compound	symmetry	system	method	remark	result
orthorhombic As₃B₂In₂Sb	Fmm2	-	PET-OMat-S (machine-learned potential)	doubtful: it relaxed to a cell whose proportions differ from the given one's by over 8%	average volume per atom 22 Å³ per atom
trigonal Al₂Cd₂SeTe₄	P3̄m1	-	rev-vdW-DF2	-	average volume per atom 30 Å³ per atom
CaSbSe3	R-3	on the lattice of CaSbS3	r²SCAN+D3(BJ)	-	average electron effective mass 0.58 m_0
cubic Ru₂WZn	Fm3̄m	-	SCAN	-	average volume per atom 14 Å³ per atom
tetragonal AgCa₂Pd₄Sb₃	P4̄m2	-	DFT (PBEsol)	-	formation energy per atom -0.7 eV per atom
Ni2Ru	P2/m	-	MACE-MPA-0 (machine-learned potential)	-	formation energy per atom 0.1 eV per atom
trigonal Al₂OTi₆	P3̄m1	-	LAK	-	formation energy per atom -0.9 eV per atom
orthorhombic AlMg₂Ni₂	Immm	-	PBEsol+DMFT	-	largest long-lived d-shell local moment in the paramagnetic state 0.023 μB; maximum short-time (τ = 0) d-shell moment 0.894 μB; effective mass enhancement 1.123